Task: estimate the r²SCAN result for rhombohedral V-Co-Ga compound V2Co3Ga2 (R-3m).
Answer: worst-axis ρ0λ 22.6 ×10⁻¹⁶ Ω m² and transport spin polarisation -18 %

Q: What does r²SCAN give for orthorhombic Cr-Ir-Al compound Cr5Ir6Al (Immm)?
A: The worst-axis ρ0λ is 32.2 ×10⁻¹⁶ Ω m².

Q: What does r²SCAN give for tetragonal Ta-Ga compound Ta2Ga (I4/mcm)?
A: The worst-axis ρ0λ is 21.3 ×10⁻¹⁶ Ω m².

Q: What does r²SCAN give for tetragonal Ca-Au-Zn compound Ca5Au2Zn (I4/mcm)?
A: The worst-axis ρ0λ is 24.1 ×10⁻¹⁶ Ω m².

Task: estimate the r²SCAN result for Sr3Pd2In9 (Immm).
Answer: worst-axis ρ0λ 29.7 ×10⁻¹⁶ Ω m²

Q: What does r²SCAN give for hexagonal Hf-Cu-Ga compound HfCuGa (P63mc)?
A: The worst-axis ρ0λ is 58.2 ×10⁻¹⁶ Ω m².

Q: What does r²SCAN give for tetragonal W-Rh-Pt compound WRh2Pt (I4/mmm)?
A: The worst-axis ρ0λ is 11.1 ×10⁻¹⁶ Ω m².

Q: What does r²SCAN give for hexagonal rubidium zinc fluoride (RbZn3F9) (P6/mmm)?
A: The worst-axis ρ0λ is 29.0 ×10⁻¹⁶ Ω m².

Q: What does r²SCAN give for orthorhombic Nb-Ga-Sn compound Nb6GaSn (Amm2)?
A: The worst-axis ρ0λ is 31.3 ×10⁻¹⁶ Ω m².

Q: What does r²SCAN give for tetragonal Sr-Ag-Zn-Ga compound Sr2Ag3Zn4Ga (P-4m2)?
A: The worst-axis ρ0λ is 25.3 ×10⁻¹⁶ Ω m².

Task: estimate the r²SCAN result for orthorhombic Ba-In compound Ba6In5 (Immm).
Answer: worst-axis ρ0λ 104 ×10⁻¹⁶ Ω m² and transport spin polarisation -71 %

Q: What does r²SCAN give for orthorhombic Sr-Zn-Al compound Sr2Zn5Al (Cmcm)?
A: The worst-axis ρ0λ is 29.0 ×10⁻¹⁶ Ω m².

Q: What does r²SCAN give for HfTaIr2 (P4/mmm)?
A: The worst-axis ρ0λ is 11.1 ×10⁻¹⁶ Ω m².

Task: estimate the r²SCAN result for tetragonal Nb-Fe compound Nb3Fe2 (P4/mmm).
Answer: worst-axis ρ0λ 18.5 ×10⁻¹⁶ Ω m² and transport spin polarisation -4 %

Q: What does r2SCAN+rVV10 give for NiAu2Sb6 (P-31m)?
A: The worst-axis ρ0λ is 20.3 ×10⁻¹⁶ Ω m².

Q: What does r2SCAN+rVV10 give for monoclinic V4CTe5 (C2/m)?
A: The worst-axis ρ0λ is 195 ×10⁻¹⁶ Ω m².